First-principles data

We ran r²SCAN+rVV10 on the band of the wag of SiH2 bonded to Ge and Si (one mode per cell) at the reacting site before the step SiH2* → SiH* + H* (bridging neighbouring atoms of two dimers in one row (Si and Ge)) on (2×1)-reconstructed Si(001) with all other surface sites left bare (cell area 2.4 nm²) and found that its harmonic frequency is 646 1/cm and its harmonic wavenumber ν̃ of the deuterated analogue (D instead of H) is 485 1/cm.